Simulation summary

[rev-vdW-DF2] CH2N* dissociating to HCN* + H* on Al/Cu-terminated η2-CuAl(001) (b < c < a) (remark: this method missed its lab check): activation energy (E_a) relative to the adsorbed reactant state = 1.25 eV